First-principles data

Within r²SCAN with HSE06 band edges, a N-for-O substitution (N_O) in Ca3SbBO3 (space group P6_3/mmc, #194) (remark: further charges may be stable) is found to have an acceptor ionization energy (-/0) of 0.58 eV and a (-/0) defect level below the bottom of the conduction band of 2.31 eV.